DFT results

gallium(III) nitride, Cu-for-Ga substitution (CuGa), charge +1, spin 3/2, about C3v symmetry, nucleus: Ga with 4 N at 1.94 to 1.96 Å, 6.37 Å from the atom with the most spin, mean of 6 alike by HSE06 (remark: the isotropic part lacks core polarization) => isotropic hyperfine parameter a(⁶⁹Ga) -2.44 MHz, Ga-69 dipolar hyperfine constant A_dip (A∥ = A_iso + 2A_dip) 0.34 MHz